Simulation summary

## ZnTeO$_{4}$ (P2/c, No. 13)
r²SCAN+D3(BJ)-ATM+SOC results
calculated smallest direct gap: 1.895 eV

## In$_{3}$Al$_{2}$N$_{4}$As (R3m, No. 160)
PET-OMat-S (machine-learned potential) results
formation energy: -0.27 eV per atom

## Sc2MnRu2Sn (C2/m)
r²SCAN+rVV10 results
magnetic moment: 0.50 μB per atom

## Cu$_{2}$Al (Fm$\bar{3}$m, No. 225)
GGA-PBEsol results
volume: 14.8 Å³ per atom

## HgBiP (P3m1)
vdW-DF3-opt2 results
remark: doubtful: it includes the strain energy of another functional's geometry
formation energy: 0.13 eV per atom

## HfPt$_{2}$Ga (P6$_{3}$/mmc, No. 194), in the unit cell of TiPt$_{2}$Ga
r²SCAN results
mean distance to the nearest neighbour: 2.599 Å
mean distance from the Hf site to its 8 nearest neighbours: 2.790 Å

## W$_{2}$IrRu (P4/mmm, No. 123)
r²SCAN results
density: 18.53 g/cm³
mean distance to the nearest neighbour: 2.741 Å
lattice constant a: 2.771 Å
lattice constant c: 7.715 Å
mean distance from the Ru site to its 12 nearest neighbours: 2.745 Å

## RhCu (R$\bar{3}$m, No. 166)
HSE06 results
volume: 12.9 Å³ per atom